Computed values

formula, symmetry, theory, remark, net magnetization [μB/atom]
rhombohedral CuNb2S4, R3m, r²SCAN, -, 0.0
Sr2NiCoO6, I4/mmm, r2SCAN+U, -, 0.3
tetragonal CsCd2, I4/mmm, r²SCAN, -, 0.0
trigonal Li2CoO2, P-3m1, r²SCAN, -, 0.0
monoclinic double perovskite Sr2CrSbO6, C2/m, r2SCAN+rVV10, -, 0.0
tetragonal NaTa2W3H5, P4/mmm, r²SCAN, -, 0.0
trigonal NaMn2AsS, P3m1, r²SCAN, -, 0.0
Hf3GeO7, R3m, HSE06, -, 0.0
monoclinic FeAlSb2O8, P2/m, r2SCAN+U, -, 0.0
tetragonal Cd3Sb2, P42/nmc, r2SCAN+rVV10, -, 0.0
hexagonal Ir3B2, P63/mmc, r²SCAN, -, 0.0
cubic Cs2PbFe(CN)6, Fm-3m, r2SCAN+rVV10, -, 0.0
MgScVO4, Imma, r²SCAN, -, 0.0
monoclinic C2S2Cl4, P21/c, r2SCAN+D4, -, 0.0
tetragonal copper aluminum ditelluride (CuAlTe2), I-42d, HSEsol, -, 0.0
RuSi4P4, C2, r²SCAN, -, 0.0
CoMn2OsO6, P1, r2SCAN+U, -, 0.1
tetragonal TmAgTe2, -, r2SCAN+rVV10, 4f moments left out, 0.0
SrCaHf2O6, P21/m, r²SCAN, -, 0.0
monoclinic LaB2O4Cl, C2, r²SCAN, -, 0.0
tetragonal magnesium orthostannate (Mg2SnO4), P4122, r²SCAN, -, 0.0
monoclinic NaTlF2, C2/c, r2SCAN+rVV10, -, 0.0
tetragonal KSrTiOsO6, P4/nmm, r2SCAN+U, -, 0.0
monoclinic germanium phosphide, -, r²SCAN, -, 0.0
Pt2OI2, I41/amd, GGA-PBE, -, 0.0
tetragonal Ca3La2Os, P4/mmm, r²SCAN, -, 0.0
monoclinic Ba3Si2As4, C2/c, r2SCAN+rVV10, -, 0.0
rhombohedral Li3Y2AsP2, R3m, r2SCANh, -, 0.0
KGd2Cl4F3, Cmmm, r²SCAN, the magnetic order is undecided, 0.0
hexagonal HfMn6Sn5Sb, P-6m2, r²SCAN, -, 0.0
cubic LiLaPdPb, F-43m, GGA-PBE, -, 0.0
FeOCl·2H2O, Cmc21, r2SCAN+rVV10, -, 0.0